| crystal | space group | case | method | remark | surface energy [J m-2] |
|---|---|---|---|---|---|
| (100)-oriented tetragonal AgIn<sub>2</sub>PSe<sub>2</sub> surface | No. 119 | 4.2-Å-thick slab | r2SCAN | - | 0.42 |
| (010)-oriented orthorhombic Co<sub>6</sub>Al<sub>5</sub>Ge surface | No. 65 | 12.0-Å-thick slab | PBEsol | - | 2.12 |
| (010)-oriented monoclinic Ba<sub>2</sub>AlSiP surface | No. 11 | 4.3-Å-thick slab | optPBE-vdW | doubtful: it includes the strain energy of another functional's geometry | 0.53 |
| (100)-oriented tetragonal TiMo<sub>2</sub>Ga<sub>2</sub> surface | No. 127 | 13.3-Å-thick slab | PBEsol | - | 2.80 |
| Au3Sb2 | Pbam | (010) surface, 16.8 Å film | HISS+SOC | doubtful: it includes the strain energy of another functional's geometry | 0.48 |
| (100)-oriented orthorhombic ZrTa<sub>2</sub>C surface | No. 65 | 9.6-Å-thick slab | r2SCAN+rVV10 | doubtful: it includes the strain energy of another functional's geometry | 2.53 |
| (010)-oriented orthorhombic BaPd<sub>2</sub>Al<sub>5</sub> surface | No. 71 | 18.3-Å-thick slab | HISS | doubtful: it includes the strain energy of another functional's geometry | 1.15 |
| (010)-oriented orthorhombic Ti<sub>6</sub>CoCu<sub>5</sub> surface | No. 35 | 6.5-Å-thick slab | MACE-MPA-0 (machine-learned potential) | - | 1.61 |
| Au5Cu | P-62m | (10-10) surface, 17.0 Å film | r2SCAN | - | 1.06 |
| (010)-oriented orthorhombic ordered WGe<sub>0.5</sub>Si<sub>1.5</sub> surface | No. 71 | 7.9-Å-thick slab | r2SCAN | - | 2.23 |
| (100)-oriented tetragonal Cu<sub>2</sub>MnSiS<sub>4</sub> surface | No. 121 | 5.3-Å-thick slab | HISS | doubtful: it includes the strain energy of another functional's geometry | 0.61 |
| Ni4AgS8 | F-43m | (001) surface, 4.8 Å film | PBEsol | - | 0.36 |